TiN(100) (clean surface), WOCl4 adsorbed on a full inhibitor layer of aniline (bound by aniline → C6H6N* + ½ H2; 4.5 per nm²), less one molecule per cell,, 1.78 nm² cell
functional: r²SCAN+rVV10
remark: not checked against measurements
molecular adsorption energy (negative if bound): -3.56 eV

W(110) (clean surface), reaction [C4H9S]* + Ta(NMe2)5 → NMe2* + [C4H9S]Ta(NMe2)4 (Ta(NMe2)5 = pentakis(dimethylamido)tantalum) at a full inhibitor layer of butanethiol (bound by BuSH → C4H9S* + ½ H2; 6.1 per nm²), 1.48 nm² cell, gas at 10 Pa
functional: transition-state theory on r²SCAN+rVV10
remark: not checked against measurements; a surface atom is drawn up, over an unknown barrier; an inhibitor lifts off the surface, over an unknown barrier; from a constrained structure, not a true saddle; the final products' energy is unknown; with estimated vibrations
log10 of the net rate per site in s⁻¹, ignoring competing reactions (150 °C): -119.4
log10 of the net rate per site in s⁻¹, ignoring competing reactions (250 °C): -97.7
log10 of the net rate per site in s⁻¹, ignoring competing reactions (350 °C): -83.0